Calculated properties

Si2H6 adsorbed on fluorinated rutile SnO2(110), with 4.7 terminal F and 4.7 bridging F per nm², coverage 0.78 per nm², reacted: split into SiH2F (with F from the surface, on F) and SiH4 (unbound), 1 Si-H and 1 Si-Si bonds opened and 1 Si-H bond formed by rev-vdW-DF2//r²SCAN+rVV10 (remark: not checked against measurements; electrons probably enter the slab's conduction band, so it's sensitive to the cell and method; depends on the slab's thickness; other products may be lower) => reactive adsorption energy relative to the gas-phase molecule (negative = exothermic) -2.80 eV
CoCp(CO)2 adsorbed on Ge(100)-(2×1), with one OH and one H on each dimer, and every OH on the same side of the row, coverage 0.78 per nm², reacted: CoC7H6O3 (with OH from the surface, on Ge) by RPBE-D3//r²SCAN+rVV10 (remark: not checked against measurements; other products may be lower) => reactive adsorption energy relative to the gas-phase molecule (negative = exothermic) -0.69 eV
SiH2Cl2 adsorbed on GaN(0001), with three F for every four top Ga atoms, coverage 0.95 per nm², reacted: split into SiH2Cl (on F and Ga) and Cl (on Ga), 1 Si-Cl bond opened by RPBE-D3//r²SCAN+rVV10 (remark: not checked against measurements; the slab has an unscreened polarization field; other products may be lower) => reactive adsorption energy relative to the gas-phase molecule (negative = exothermic) -1.30 eV
aniline adsorbed on bare β-Si3N4(10-10), coverage 0.76 per nm², reacted: split into C6H6N (on Si) and H (on N), 1 N-H bond opened by HSE06-D3//r²SCAN+rVV10 (remark: not checked against measurements; other products may be lower) => reactive adsorption energy relative to the gas-phase molecule (negative = exothermic) -4.67 eV
H$_{2}$/TiN(111) (Ti-terminated, clean), coverage 1.08 per nm², reacted: split into 2 × H (on Ti), 1 H-H bond opened by RPBE (remark: the same calculation in r2SCAN+rVV10 missed its lab check; the slab's magnetism is unchecked; other products may be lower) => reactive adsorption energy relative to the gas-phase molecule (negative = exothermic) -2.30 eV
silicon precursor trisilylamine on pristine Ni(111), coverage 1.20 per nm², reacted: split into Si3NH6 (on Ni) and 3 × H (on Ni), 3 Si-H bonds opened by rev-vdW-DF2 (remark: the same calculation in r2SCAN+rVV10 missed its lab check; other products may be lower) => reactive adsorption energy relative to the gas-phase molecule (negative = exothermic) -4.99 eV
F$_{2}$/hydroxylated bixbyite In$_{2}$O$_{3}$(111), bridging OH density 3.4 nm⁻², coverage 0.56 per nm², reacted: split into 2 × F (on In), 1 F-F bond opened by r²SCAN+rVV10 (remark: not checked against measurements; other products may be lower) => reactive adsorption energy relative to the gas-phase molecule (negative = exothermic) -3.78 eV